| compound | space group | case | theory | result |
|---|---|---|---|---|
| Pd4Bi3 | I4/mmm | (101) surface, 10.4 Å film | PBEsol | average nearest-neighbor distance ⟨dNN⟩ 2.806 Å; geometric slab thickness excluding atomic radii 8.915 Å; shortest interatomic contact 2.726 Å |
| tetragonal In1 Mg1 Pt2(100) surface | I4/mmm, No. 139 | slab thickness = 8.3 Å | r2SCAN | average nearest-neighbor distance ⟨dNN⟩ 2.712 Å; geometric slab thickness excluding atomic radii 7.045 Å; shortest interatomic contact 2.601 Å |
| Ca1 N6 Zr5 | - | (010) slab, t_film ≈ 15 Å, surface ∥ parent {110}_cubic, outermost N → O | PBEsol | average nearest-neighbor distance ⟨dNN⟩ 2.230 Å; thickness between the outermost atoms 12.80 Å; shortest interatomic distance between a substituted site and the remainder of the film 2.194 Å |
| cubic Ga1 In1 La1 Y1(110) surface | F-43m, No. 216 | slab thickness = 10.5 Å | r2SCAN | average nearest-neighbor distance ⟨dNN⟩ 3.183 Å; geometric slab thickness excluding atomic radii 8.374 Å; shortest interatomic contact 3.151 Å |
| TiVCrMn | F-43m | (110) surface, 8.2 Å film | r2SCAN | average nearest-neighbor distance ⟨dNN⟩ 2.426 Å; geometric slab thickness excluding atomic radii 6.367 Å; shortest interatomic contact 2.350 Å |
| orthorhombic Pt1 Ta1(110) surface | Pmma, No. 51 | slab thickness = 8.7 Å | r2SCAN | average nearest-neighbor distance ⟨dNN⟩ 2.659 Å; geometric slab thickness excluding atomic radii 8.202 Å; shortest interatomic contact 2.564 Å |
| SnAsTe3 | R3m | sheet, 1 layer | r²SCAN+rVV10 | average nearest-neighbor distance ⟨dNN⟩ 2.899 Å; thickness between the outermost atoms 7.138 Å; cell parameter a 4.103 Å |
| tetragonal Al1 Au1 S2(101) surface | P42/m, No. 84 | slab thickness = 12.5 Å | r2SCAN | average nearest-neighbor distance ⟨dNN⟩ 2.255 Å; geometric slab thickness excluding atomic radii 12.02 Å; shortest interatomic contact 2.113 Å |
| tetragonal Ge3 Mo1 Si3 W2(110) surface | I4mm, No. 107 | slab thickness = 6.9 Å | PBEsol | average nearest-neighbor distance ⟨dNN⟩ 2.536 Å; geometric slab thickness excluding atomic radii 5.072 Å; shortest interatomic contact 2.476 Å |
| Zr2Al3 | Fdd2 | (100) surface, 7.2 Å film | r2SCAN | average nearest-neighbor distance ⟨dNN⟩ 2.719 Å; geometric slab thickness excluding atomic radii 6.081 Å; shortest interatomic contact 2.615 Å |
| tetragonal Ba2 Mg1 Sr1(110) surface | P4/mmm, No. 123 | slab thickness = 18.3 Å | r2SCAN | average nearest-neighbor distance ⟨dNN⟩ 3.821 Å; geometric slab thickness excluding atomic radii 15.65 Å; shortest interatomic contact 3.608 Å |
| tetragonal Al5 Cu1 Ir4(110) surface | P4/mmm, No. 123 | slab thickness = 8.4 Å | r2SCAN | average nearest-neighbor distance ⟨dNN⟩ 2.535 Å; geometric slab thickness excluding atomic radii 6.588 Å; shortest interatomic contact 2.494 Å |
| Y3Au2Zn | P4/mmm | (110) surface, 7.5 Å film | r2SCAN | average nearest-neighbor distance ⟨dNN⟩ 3.005 Å; geometric slab thickness excluding atomic radii 5.072 Å; shortest interatomic contact 2.930 Å |
| NiAlS2 | I-42d | (110) surface, 3.7 Å film | PBEsol | average nearest-neighbor distance ⟨dNN⟩ 2.228 Å; geometric slab thickness excluding atomic radii 2.149 Å; shortest interatomic contact 2.203 Å |
| CoAu3Al6 | P3m1 | (11-20) surface, 4.2 Å film | r2SCAN | average nearest-neighbor distance ⟨dNN⟩ 2.497 Å; geometric slab thickness excluding atomic radii 2.337 Å; shortest interatomic contact 2.359 Å |
| tetragonal In1 La2 Pd2(100) surface | P4/mbm, No. 127 | slab thickness = 11.7 Å | r2SCAN | average nearest-neighbor distance ⟨dNN⟩ 2.926 Å; geometric slab thickness excluding atomic radii 10.37 Å; shortest interatomic contact 2.806 Å |
| rhombohedral Cu2 Ni2 Ru1(11-20) surface | R-3m, No. 166 | slab thickness = 6.4 Å | PBEsol | average nearest-neighbor distance ⟨dNN⟩ 2.421 Å; geometric slab thickness excluding atomic radii 4.943 Å; shortest interatomic contact 2.392 Å |
| orthorhombic Cl3 I1 Pd1 Rb2(110) surface | Amm2, No. 38 | slab thickness = 10.3 Å | HSE06 | average nearest-neighbor distance ⟨dNN⟩ 2.619 Å; geometric slab thickness excluding atomic radii 9.945 Å; shortest interatomic contact 2.308 Å |
| tetragonal Ir1 Ni4 Sc5(110) surface | P4/mmm, No. 123 | slab thickness = 4.4 Å | r2SCAN | average nearest-neighbor distance ⟨dNN⟩ 2.503 Å; geometric slab thickness excluding atomic radii 2.394 Å; shortest interatomic contact 2.473 Å |
| Ru4FeGa5 | P4/mmm | (110) surface, 6.3 Å film | PBEsol | average nearest-neighbor distance ⟨dNN⟩ 2.519 Å; geometric slab thickness excluding atomic radii 4.468 Å; shortest interatomic contact 2.418 Å |
| rhombohedral Ge2 V3 W3(10-10) surface | R32, No. 155 | slab thickness = 3.9 Å | r2SCAN | average nearest-neighbor distance ⟨dNN⟩ 2.459 Å; geometric slab thickness excluding atomic radii 2.554 Å; shortest interatomic contact 2.367 Å |
| cubic Al1 Mg1 Ni1 Pt1(110) surface | F-43m, No. 216 | slab thickness = 17.0 Å | r2SCAN | average nearest-neighbor distance ⟨dNN⟩ 2.572 Å; geometric slab thickness excluding atomic radii 15.54 Å; shortest interatomic contact 2.463 Å |
| orthorhombic Au1 Sr2(001) surface | Pnnm, No. 58 | slab thickness = 11.2 Å | r2SCAN | average nearest-neighbor distance ⟨dNN⟩ 3.082 Å; geometric slab thickness excluding atomic radii 9.013 Å; shortest interatomic contact 3.046 Å |
| orthorhombic Be1 S1 Se2 Zn2(100) surface | Imm2, No. 44 | slab thickness = 7.6 Å | HSE06 | average nearest-neighbor distance ⟨dNN⟩ 2.245 Å; geometric slab thickness excluding atomic radii 6.114 Å; shortest interatomic contact 2.035 Å |